Calculated properties

Within r2SCAN, Tb₃ScS₆ (space group Ia-3) is found to have a density of 4.80 g/cm³ and an energy above competing phases of 19 meV/atom. MnFe₄Hg (space group P4/nmm) was studied in r2SCAN, where its density equals 9.53 g/cm³, its energy above competing phases equals 65 meV/atom, its cohesive energy equals 3.66 eV/atom and its states at Fermi level equals 0.60 per eV per atom. SrNi₃Rh₃As₄ (space group P-6m2) was studied in LDA, where its density equals 9.24 g/cm³ and its states at Fermi level equals 0.41 per eV per atom. La₇Sb₆ (space group R3) (nonmagnetic calculation) was studied in r2SCAN, where its density equals 6.19 g/cm³, its cohesive energy equals 4.60 eV/atom and its states at Fermi level equals 0.857 per eV per atom. Within r2SCAN, Ag₃TaF₈ (space group I422) is found to have a density of 6.34 g/cm³, an energy above competing phases of 37 meV/atom and a cohesive energy of 4.29 eV/atom. Within r2SCAN, MnGaN₂ (space group I-42d) is found to have a density of 5.53 g/cm³, an energy above competing phases of 192 meV/atom and a cohesive energy of 4.34 eV/atom. Bi₂NiO₆ (space group P321) was studied in r²SCAN+U, where its density equals 8.42 g/cm³ and its energy above competing phases equals 82 meV/atom. Sc₄TiTaC₅ (space group Cm) was studied in r2SCAN, where its density equals 5.36 g/cm³, its energy above competing phases equals 3 meV/atom, its cohesive energy equals 6.84 eV/atom and its states at Fermi level equals 0.12 per eV per atom. Measurements on Tl4P2O7 (monoclinic) find a density of 6.786 g/cm³ (293 K). Within r2SCAN, Tl₄P₂O₇ (space group C2/c) (nonmagnetic calculation) is found to have a density of 7.49 g/cm³ and a cohesive energy of 4.48 eV/atom. Na2HgSe2 (space group C2/m) was studied in r²SCAN+rVV10, where its density equals 5.11 g/cm³, its energy above competing phases equals 17 meV/atom and its cohesive energy equals 2.55 eV/atom. LuAgCu₃In₃Si₄S₁₆ (space group P-4) was studied in r2SCAN, where its density equals 3.79 g/cm³, its energy above competing phases equals 34 meV/atom and its cohesive energy equals 4.08 eV/atom. Within r2SCAN, ScIr₂Al (space group Fm-3m) is found to have a density of 12.72 g/cm³, a cohesive energy of 6.56 eV/atom and a states at Fermi level of 0.055 per eV per atom. Within PBEsol, Hf₅Ge₃B (space group P6₃/mcm) is found to have a density of 12.26 g/cm³ and a states at Fermi level of 0.58 per eV per atom. AuSnAsTe (space group R3m) was studied in r²SCAN+rVV10, where its density equals 7.21 g/cm³, its cohesive energy equals 3.22 eV/atom and its states at Fermi level equals 0.266 per eV per atom. Within r2SCAN, Pt₃Ga₂GeSi₃ (space group Pmmn) is found to have a density of 9.76 g/cm³, an energy above competing phases of 11 meV/atom, a cohesive energy of 5.04 eV/atom and a states at Fermi level of 0.23 per eV per atom. Within PBEsol, La11AgAl6B60 (space group P4/mmm) is found to have a density of 4.72 g/cm³, an energy above competing phases of 14 meV/atom and a states at Fermi level of 0.14 per eV per atom.